DFT results

* zircon-type ZrSiO<sub>4</sub>, Al<sub>Si</sub>–H<sub>i</sub>, charge 0, atom: O with 1 H at 0.99 Å, 1 Al at 1.80 Å and 2 Zr at 2.23 to 2.42 Å, 1.0 Å from the defect: r2SCAN ΔSCF (remark: such values missed their lab check) ΔBE(O 1s) vs. defect-free bulk 1.75 eV, initial-state component of the oxygen 1s XPS chemical shift, referenced to the defect-free host 1.25 eV, final-state relaxation contribution to the O 1s BE shift from the perfect-lattice value 0.50 eV
* hydroxylated α-cristobalite SiO<sub>2</sub>(101) (single silanols, 4.9 OH/nm²), band of the bend of CH bonded to two C and Mg (mixed with the C-C stretch of CH bonded to two C and Mg; the highest in wavenumber of 4 such; 2 modes per cell) at the reacting site after the step O-SiMe3* + MgCp2 → O-Mg(C5H5)* + Si(C5H5)Me3 (earlier: SiMe3(NMe2) binds at O-H and loses NMe2 as HNMe2), lateral cell size 1.6 nm²: GGA-PBEsol (remark: such values missed their lab check in r2SCAN+rVV10; the product may have lower forms) ω<sub>harm</sub> (intensity-weighted mean) 1038 cm⁻¹
* amorphous Ga-Zn-O with Ga:Zn = 1:2, O atom (neighbours Ga at 1.84 Å (which has 4 O), Zn at 1.89 Å (4 O), Ga at 1.90 Å (4 O); 2.04 Å from the defect) at an O vacancy (charge +2; the missing O was bonded to 1 Ga and 2 Zn; nearest metals Zn at 1.9 Å, Ga at 2.2 Å, Zn at 2.6 Å, Ga at 3.2 Å and Ga at 3.9 Å): r2SCAN with half a core hole (remark: such values missed their lab check; a learned potential made the glass; includes a lasting rearrangement of the glass) O K-edge XAS onset shift vs. the same atom in the defect-free structure 0.79 eV, O K-edge absorption centroid shift relative to the same atom without the defect 0.10 eV
* GaN (P63mc), B on Ga's site at the threading edge (a-type) dislocation, Burgers vector 1/3⟨11-20⟩, line along [0001], glide plane (1-100), core structure: 5/7 ring, one defect per 10.4 Å of line: HSE06 on r2SCAN geometries (remark: the same calculation in r2SCAN missed its lab check in Si) segregation energy to the dislocation for charge state 0, sign chosen so that positive means attraction 2.78 eV